* LaScAs2O8 (I-4m2, tetragonal): PBE D_calc 4.627 g/cm3, average nearest-neighbor distance 1.829 angstrom, cell parameter a 7.226 angstrom, length of lattice vector c 6.346 angstrom, mean nearest-neighbour (NN) distance of lanthanum for a coordination number of 8 2.455 angstrom, mean nearest-neighbour (NN) distance of scandium for a coordination number of 8 2.329 angstrom
* barium aluminum silicide (Ba3Al2Si2) (Immm, orthorhombic), neutral aluminum vacancy defect (VAl), 35-atom cell, from the pure elements: PET-MAD-S 1.6 (machine-learned potential) E_f 1.43 eV
* vacancy-ordered double perovskite Cs2SnBr6 (Fm-3m), (111) surface, 18.7 Å film: PBEsol IP 6.24 eV
* PbTa2SiC2Ge2 (P2, monoclinic): WC (remark: doubtful: it includes the strain energy of another functional's geometry) ΔEf 0.45 eV per atom